Simulation summary

Task: estimate the DFT-PBEsol result for trigonal ordered GaAs0.5Sb0.5 (No. 156) (in the Al2AsSb lattice).
Answer: average distance from each atom to its closest neighbor 2.520 angstrom and ⟨d⟩ from the Ga site to its 4 NNs 2.568 angstrom

Q: What does DFT (r2SCAN) give for trigonal Co9TiTa2 (No. 164) (under biaxial strain of +3% in the (0001) plane, other dimensions fixed)?
A: The average distance from each atom to its closest neighbor is 2.548 angstrom, the minimum first-shell coordination distance d_min of Co is 2.542 angstrom and the longest center-to-vertex distance in the Co coordination polyhedron is 2.625 angstrom.